Calculated properties

Compound  Symmetry  Theory  Remark  Result  lab value
GaTeSe2  Pm  r2SCAN+rVV10  -  bulk modulus 23 GPa  -
SrPd(IO3)4  P1  DFT (r2SCAN)  -  Pd 4d electron count per atom (filled states) 8.5; centre of gravity of the occupied Pd 4d states with respect to the top of the valence band -1.24 eV; I 5p electron count per atom (filled states) 2.2; centre of gravity of the occupied I 5p states with respect to the top of the valence band -5.73 eV; O 2p electron count per atom (filled states) 4.9; centre of gravity of the occupied O 2p states with respect to the top of the valence band -3.11 eV  -
NbP2Se6  P1  r2SCAN+rVV10  -  magnetic moment on the niobium atom 0.62 μB  -
KIn$_3$Cr$_2$O$_8$(OH)$_6$  R-3m  DFT (r2SCAN)  -  ratio of bulk modulus to shear modulus 1.53; longitudinal elastic wave velocity (v$_l$) 4.56 km s⁻¹; transverse wave speed c$_T$ 2.69 km s⁻¹; average acoustic velocity 2.98 km s⁻¹; Debye temperature 388 K; theoretical minimum κ$_L$ 1.1 W/(m·K)  -
wurtz-kesterite Ag$_2$CdSnS$_4$  -  r2SCAN+rVV10  -  11 component of the elastic stiffness tensor in Voigt notation 92.2 GPa; 12 component of the elastic stiffness tensor in Voigt notation 48.8 GPa; 13 component of the elastic stiffness tensor in Voigt notation 46.4 GPa; 22 component of the elastic stiffness tensor in Voigt notation 75.6 GPa; 23 component of the elastic stiffness tensor in Voigt notation 51.1 GPa; 33 component of the elastic stiffness tensor in Voigt notation 73.8 GPa  -
La$_6$P$_3$TeS$_2$  C2/m  r2SCAN+rVV10  -  width of the hyperbolic region 0.00 eV; average interband ε₂ between 800 and 2500 nm 3.1  -
V$_6$CrSi  Pm-3  DFT (r2SCAN)  -  mean V Bader volume 11.7 Å³; mean Cr Bader volume 15.1 Å³; mean Si Bader volume 17.9 Å³  -
Na4Se5U  I4/m, tetragonal  r2SCAN shifted to the HSE06 gap + SOC  -  refractive index at 589 nm (E ⊥ c) 3.10; n (E ∥ c, λ = 589 nm) 1.82  -
La$_2$Ru$_3$Si  R-3m  DFT (r2SCAN)  -  modulus of the ruthenium nuclear quadrupole coupling e²Qq/h 116 MHz; highest NQR transition frequency for Ru 31.9 MHz; EFG V$_{zz}$ (Si) -2.90 ×10²¹ V/m²; electric field gradient asymmetry η at the silicon nucleus 0.00  -
Y$_2$BiO$_5$  P2$_1$/c  DFT (r2SCAN)  -  free-carrier plasma frequency 0.76 eV; rms Fermi velocity ⟨v_F²⟩^(1/2) 2.45 ×10⁵ m/s; ρλ 227 ×10⁻¹⁶ Ω m²; smallest intraband plasma frequency 0.20 eV; max. plasma freq. 1.28 eV; ρλ product along the best axis 84.1 ×10⁻¹⁶ Ω m²  -
Mg$_8$V$_5$O$_{16}$  P1  r2SCAN+U  -  bulk modulus 166 GPa  -
HfPd$_9$Al$_2$  P4/mmm  DFT (r2SCAN)  -  Bader partial charge averaged over Hf sites 1.86 e; Bader partial charge averaged over Pd sites -0.58 e; Bader partial charge averaged over Al sites 1.67 e  -
C$_{12}$H$_6$CdF$_2$N$_2$O$_4$  C2/c  r2SCAN+rVV10  elastically unstable  44 component of the elastic stiffness tensor in Voigt notation -2.6 GPa; 55 component of the elastic stiffness tensor in Voigt notation 28.6 GPa; 66 component of the elastic stiffness tensor in Voigt notation 13.6 GPa; 15 component of the elastic stiffness tensor in Voigt notation 9.3 GPa; 25 component of the elastic stiffness tensor in Voigt notation -1.0 GPa; 35 component of the elastic stiffness tensor in Voigt notation 23.5 GPa  -
Rb2YbCdAs2  P-4m2  r2SCAN+rVV10 shifted to the HSE06 gap  -  calculated blueshift of the absorption onset from the bandgap 0.04 eV; direct absorption onset at α = 10 μm⁻¹ 1.47 eV; direct optical absorption coefficient α at λ = 589 nm 14 per μm; ideal solar cell efficiency for a 0.5 μm thick absorber with direct absorption only 27.4 %  -
Ni$_2$Rh$_3$  C2/m  DFT (r2SCAN)  -  EFG V$_{zz}$ (Ni) 0.72 ×10²¹ V/m²; electric field gradient asymmetry η at the nickel nucleus 0.84; modulus of the nickel nuclear quadrupole coupling e²Qq/h 2.81 MHz; highest NQR transition frequency for Ni 1.56 MHz  -
Ag2Ba2CeS5  C2/m, monoclinic  r2SCAN+rVV10  -  formation energy -1.70 eV per atom  -
CsNaCoBr$_4$  P2$_1$/m  r2SCAN+U+rVV10  -  maximum integrated spin magnetization within an atomic sphere 2.58 μB  -
V4W3Cr2  C2/m  DFT (r2SCAN)  -  V 3d electron count per atom (filled states) 3.9; centre of gravity of the occupied V 3d states with respect to the Fermi energy -1.60 eV; W 5d electron count per atom (filled states) 5.0; centre of gravity of the occupied W 5d states with respect to the Fermi energy -2.45 eV; Cr 3d electron count per atom (filled states) 5.2; centre of gravity of the occupied Cr 3d states with respect to the Fermi energy -1.72 eV  -
C5H8NO3PS  P21/c  r2SCAN+rVV10  -  Bader partial charge averaged over C sites 0.19 e; Bader partial charge averaged over H sites 0.32 e; Bader partial charge averaged over P sites 3.40 e; Bader partial charge averaged over O sites -1.48 e; Bader partial charge averaged over N sites -1.39 e; Bader partial charge averaged over S sites -1.07 e  -
C8H13ClN4O3  C2  r2SCAN+rVV10  -  volume per atom 8.9 A^3/atom  -
MnSeO$_4$  Cmcm  r2SCAN+U  -  maximum integrated spin magnetization within an atomic sphere 4.21 μB; mean spin splitting ⟨ΔE$_s$⟩ of the filled bands (topmost 1 eV) 0.011 eV; average spin splitting in the lowest 1 eV of unoccupied states 0.048 eV; E(best non-AM order) − E(best AM order) 2.5 meV per magnetic atom  ordered moment 4.76 μB (α, NiSO4 type, for Mn, 5 K, neutron diffraction)
SrCu2SbAs  P4/nmm  DFT (r2SCAN)  -  mass per unit volume 6.65 g/cm³  -
MgBe2F6  C2/c  DFT (r2SCAN)  -  energy offset between the first and second valence bands 0.01 eV  -
Ba$_2$IrOs$_3$O$_{12}$  C2  DFT (r2SCAN)  -  nearest-neighbour bond length d(Os–O) 1.86 Å; nearest-neighbour bond length d(Ir–O) 1.94 Å; nearest-neighbour bond length d(Ba–O) 2.60 Å  -